Computed values

With LDA, we obtain for hexagonal ScSF in #194 a cell volume per atom of 13.7 Å³/atom.